Computed values

crystal, space group, theory, remark, mean electron mass [m_e]
AlAs4Ga2In3P2, C222, DFT (PBE), doubtful: the gap is so narrow that the bands may be inverted, 0.03
BaF6PbSr, P3m1, DFT (PBEsol), -, 0.71
BaO6PbSrTi, Cm, DFT (PBEsol), -, 0.40
Cd6Te3SSe2, Cm, PBE+D3(BJ), -, 0.06